r2SCAN with HSE06 band edges gives a Tm monovacancy (V_{Tm}) in Tm6UO12 (R-3) (under the most favorable growth conditions for the defect) an E_form at the VBM (q = +3) of 2.92 eV, an E_form at the VBM (q = +1) of 4.23 eV, an E_form at the VBM (q = 0) of 5.69 eV, an E_form at the VBM (q = -2) of 8.75 eV and an E_form at the VBM (q = -3) of 10.75 eV. r2SCAN with HSE06 band edges gives a substitutional F impurity at the S site (F_{S}) in HgZn2S3 (Fdd2) (16b site (0.02, 0.42, 0.62)) an emission linewidth at room temperature for hole capture by the -1 charge state of 0.39 eV. r2SCAN+U gives the Ba2MnB6O12(10-11) surface (R-3) (O-terminated, with O beneath) an outward relaxation of surface O atoms relative to the slab center of -0.91 Å. HSE06 predicts that the (10-10) surface of BaSr2O3 (P-3m1) (ending in O (out of SrO) over Sr (out of SrO) and BaO, from the bulk band edges) has an electron affinity of 1.32 eV. r²SCAN predicts that the Hf2GaN(0001) surface (R-3m) (Hf-terminated, with N beneath) has a WF of 4.62 eV. r²SCAN gives the (0001) surface of rhombohedral B4C (R-3m) (ending in 3 B over C, from the bulk band edges) an E_vac − E_VBM of 5.58 eV. r2SCAN with HSE06 band edges gives an O monovacancy (V_{O}) in wolframite-type ScNbO4 (P2/c) (4g site at (0.28, 0.39, 0.06), under growth conditions most favorable to the defect) (remark: further charges may be stable) an E_form at the VBM (q = +2) of -5.32 eV, an E_form at the VBM (q = +1) of -1.74 eV and an E_form at the VBM (q = 0) of 2.11 eV. HSE06 predicts that the zircon-type ScVO4(100) surface (I41/amd) (O-terminated, with ScVO2 beneath, from the bulk band edges) has an E_vac − E_VBM of 8.96 eV. r²SCAN gives Ru migration by the vacancy mechanism in Ni (Fm-3m) (fcc, on Ni's site, paired with a vacancy of Ni) a 3D migration barrier of 1.33 eV, a highest transition state energy for dopant hopping of 1.33 eV, an activation energy for diffusion of 2.79 eV, a vacancy formation energy E_f of 1.52 eV and an impurity-vacancy binding energy (positive for attraction) of 0.06 eV. r2SCAN+U gives the Ba2CoGe2O7(101) surface (P-421m) (terminated by O (out of GeO), with Ba, 2 O, Ge (out of GeO) and CoO beneath) an outward relaxation of surface O atoms relative to the slab center of -0.14 Å. r²SCAN predicts that the Cu7Ag(110) surface (Cmmm) (Ag-terminated, with Cu beneath) has a WF of 4.04 eV. r²SCAN predicts that the BaPt4Si4(110) surface (I4/m) (Si-terminated, with Pt beneath and, on the other side, Pt-terminated, with Si beneath) has an average surface energy of the two slab faces of 1.07 J/m2 and an average tensile surface stress (τ11 + τ22)/2 of 3.5 N/m.